According to DFT (r2SCAN), BaSr2RhO6 (No. 14) has a gap slope with pressure of 2.5 meV/GPa, a calculated gap slope with log volume of -0.24 eV, a calculated least direct gap slope with log volume of -0.49 eV, a log moment slope with log volume of 0.11 and a hydrostatic bulk modulus of 94.4 GPa. According to DFT (r2SCAN), SrAg3F6 (Cmmm) has a gap slope with pressure of -24.0 meV/GPa, a calculated gap slope with log volume of 1.42 eV, a calculated least direct gap slope with log volume of 1.15 eV, a log moment slope with log volume of 0.96 and a hydrostatic bulk modulus of 59.0 GPa. At the r2SCAN+rVV10 level, YMgAlSe4 (No. 74) shows a gap slope with pressure of 2.9 meV/GPa, a calculated gap slope with log volume of -0.19 eV, a calculated least direct gap slope with log volume of -0.19 eV and a hydrostatic bulk modulus of 66.8 GPa. According to DFT (r2SCAN), BiMgTi(PO4)3 (R3c) has a gap slope with pressure of 38.7 meV/GPa, a calculated gap slope with log volume of -3.93 eV, a calculated least direct gap slope with log volume of -3.93 eV and a hydrostatic bulk modulus of 101 GPa. According to DFT (r2SCAN), BaCe2MnS5 (No. 140) has a gap slope with pressure of -59.2 meV/GPa, a calculated gap slope with log volume of 3.48 eV, a calculated least direct gap slope with log volume of 3.48 eV, a log moment slope with log volume of 0.12 and a hydrostatic bulk modulus of 58.8 GPa. At the DFT (r2SCAN) level, Zr2ON2 (No. 1) shows a gap slope with pressure of -3.5 meV/GPa, a calculated gap slope with log volume of 0.74 eV, a calculated least direct gap slope with log volume of 0.03 eV and a hydrostatic bulk modulus of 213 GPa. According to DFT (r2SCAN), Ge2Ta2O7 (No. 36) has a gap slope with pressure of -35.3 meV/GPa, a calculated gap slope with log volume of 3.11 eV, a calculated least direct gap slope with log volume of 0.95 eV and a hydrostatic bulk modulus of 87.9 GPa. According to DFT (r2SCAN), Sr2BiSbO6 (No. 12) has a gap slope with pressure of 24.1 meV/GPa, a calculated gap slope with log volume of -3.23 eV, a calculated least direct gap slope with log volume of -3.89 eV and a hydrostatic bulk modulus of 134 GPa. According to r2SCAN+rVV10, K2NdP2S7 (No. 14) (remark: 4f levels left out) has a gap slope with pressure of -43.2 meV/GPa, a calculated gap slope with log volume of 1.03 eV, a calculated least direct gap slope with log volume of 1.00 eV and a hydrostatic bulk modulus of 23.8 GPa. According to r2SCAN+rVV10, Ba3SeS2 (No. 71) has a gap slope with pressure of -34.6 meV/GPa, a calculated gap slope with log volume of 1.54 eV, a calculated least direct gap slope with log volume of 2.30 eV and a hydrostatic bulk modulus of 44.4 GPa. According to DFT (r2SCAN), Pr2O2S (No. 164) (remark: 4f levels left out) has a gap slope with pressure of 20.0 meV/GPa, a calculated gap slope with log volume of -2.23 eV, a calculated least direct gap slope with log volume of -3.54 eV and a hydrostatic bulk modulus of 112 GPa. According to DFT (r2SCAN), BaLu2S4 (No. 62) has a gap slope with pressure of -43.5 meV/GPa, a calculated gap slope with log volume of 2.97 eV, a calculated least direct gap slope with log volume of 2.97 eV and a hydrostatic bulk modulus of 68.2 GPa.